formula  symmetry  system  method  remark  result
Ba2 Fe3 O7  R3m  -  DFT (r2SCAN)  -  incompressibility 41 GPa
Pd4 Sb4 Sc1 V2  I-42m  (102) facet  DFT (r2SCAN)  -  surface formation energy 1.1 J m-2
O6 Ru1 V1 Y1  P-1  -  DFT (r2SCAN)  -  atomic volume 12 A^3/atom
TaNb2Se5  P21/m  -  r2SCAN+rVV10  the magnetic order is undecided  largest local moment 1.06 μB; magnetisation μ0M 0.00 T; magnitude of the spin polarisation of the Fermi-level density of states 0.00 %; energy change from FM to the most stable non-FM ordering -2 meV per magnetic atom
Ba2 O6 Ti1 V1  I4_1/amd  -  DFT (r2SCAN)  -  total magnetic moment per atom 0.1 μB per atom
Pd1 S6 Ta1 Y2  P2_1/c  -  r2SCAN+rVV10  -  heat of formation -1.6 eV per atom
Fe1 O2  P4_2/mnm  -  DFT (r2SCAN)  -  heat of formation -1.4 eV per atom
Y2BiSe  P63/mmc  -  DFT (r2SCAN)  -  heat of formation -1.5 eV per atom
Ca1 O5 Ru2  P4_2/mnm  -  hybrid DFT (HSE06)  -  calculated VBM–CBM gap 1.7 eV
HfNiAs2  Pnnm  -  r2SCAN+rVV10  -  heat of formation -0.7 eV per atom
B2 Co1 Mn2  P4/mbm  -  DFT (r2SCAN)  -  total magnetic moment per atom 1.4 μB per atom
Pt2 Se4 Te1  P2_1/m  -  r2SCAN+rVV10  -  density 9.04 g/cm3; energy relative to the most stable decomposition products 50 meV atom⁻¹; atomisation energy per atom 3.98 eV per atom; density of states at the Fermi energy 0.24 per eV per atom
B2 Mn1 Mo2  P4/mbm  (211) facet  r2SCAN+rVV10  -  work function Φ 4.5 eV
Au1 Cu1 Ni1 Se1  Pm  -  r2SCAN+rVV10  -  heat of formation -0.1 eV per atom
Pd1 Pt7  Fm-3m  -  DFT (r2SCAN)  -  density 20.08 g/cm3; energy relative to the most stable decomposition products -3 meV atom⁻¹; atomisation energy per atom 5.50 eV per atom
zinc-blende BP  F-43m  -  r2SCANh  -  total magnetic moment per atom 0.0 μB per atom
Al1 Fe9 Lu6 Mo2  P-3m1  -  DFT (r2SCAN)  -  largest local moment 2.58 μB; magnetisation μ0M 0.00 T; magnitude of the spin polarisation of the Fermi-level density of states 0.00 %; energy change from FM to the most stable non-FM ordering -107.2 meV per magnetic atom
Mo9 Si1  P4/n  -  DFT (r2SCAN)  -  calculated VBM–CBM gap 0.0 eV
Fe6 O12 Te1  R-3  -  DFT (r2SCAN)  -  E(lowest collinear) − E(spin spiral) 0.0 meV per magnetic atom; spin rotation per unit length along the spiral propagation direction 0 ° per nm; deviation from collinearity of the nearest mutually rotated spins in the spin spiral 0.00 deg
Ga1 In1 S3  Pnnm  -  r2SCAN+rVV10  -  density 4.17 g/cm3; energy relative to the most stable decomposition products -8 meV atom⁻¹; atomisation energy per atom 3.77 eV per atom
Be1 Sb2  R-3m  -  r2SCAN+rVV10  -  heat of formation 0.5 eV per atom
Cu1 Ge2 Sb2  R-3m  -  r2SCAN+rVV10  -  total magnetic moment per atom 0.0 μB per atom
N3 Ta1 Zr1  Ibca  -  DFT (r2SCAN)  -  atomic volume 12 A^3/atom
Al1 Os3 Tc4  P4/mmm  -  DFT (r2SCAN)  -  heat of formation -0.1 eV per atom
NiMoN2  P63/mmc  -  DFT (r2SCAN)  -  heat of formation -0.2 eV per atom
BaAl2Ge  C2/m  -  DFT (r2SCAN)  -  heat of formation -0.4 eV per atom
Nb2 Te5  Cmcm  -  r2SCAN+rVV10  the magnetic order is undecided  largest local moment 0.10 μB; magnetisation μ0M 0.00 T; magnitude of the spin polarisation of the Fermi-level density of states 7 %; energy change from FM to the most stable non-FM ordering 2 meV per magnetic atom
As1 B1 F6  P2_1  -  r2SCAN+rVV10  -  heat of formation -2.6 eV per atom
As3 Ba3 Rh1  P6_3/mmc  -  DFT (r2SCAN)  -  total magnetic moment per atom 0.0 μB per atom
Ba1 Ni1 Te3  P2_1/m  -  DFT (r2SCAN)  -  density 5.99 g/cm3; energy relative to the most stable decomposition products 34 meV atom⁻¹; atomisation energy per atom 3.65 eV per atom; density of states at the Fermi energy 0.36 per eV per atom
As1 Li1 N2  I-42d  -  AFQMC on cohesion (with the RPA's size correction)  -  E_coh (AFQMC) 3.86 eV per atom; relative correlation contribution to the cohesive energy 57 %
F9 Mo1 Se1  P6_3  -  r2SCAN+U+rVV10  -  density 3.63 g/cm3